Crystal & Symmetry & Method & Result \\
\hline
orthorhombic La$_{3}$SbO$_{7}$ & No. 63 & r2SCAN meta-GGA & mean Bader charge (La) 2.16 e; mean Bader charge (Sb) 3.04 e; mean Bader charge (O) -1.36 e \\
rhombohedral Ba$_{3}$Pd$_{8}$Bi & No. 160 & r2SCAN meta-GGA & calculated band gap 0.00 eV \\
monoclinic Ta$_{5}$Nb$_{4}$Rh$_{2}$ & No. 12 & r2SCAN meta-GGA & unscreened plasma energy of free electrons 4.22 eV; least unscreened plasma energy over polarisations 3.50 eV; lowest plasmon 21.64 eV; plasmonic quality −ε1/ε2 at 633 nm 0.36; sunlight absorbed by an opaque piece 32 %; daylight through a 10 nm film 17 % \\
rhombohedral V$_{2}$CSe$_{2}$ & No. 166 & r2SCAN+rVV10 & resistivity times mean free path along worst axis 266 ×10⁻¹⁶ Ω m² \\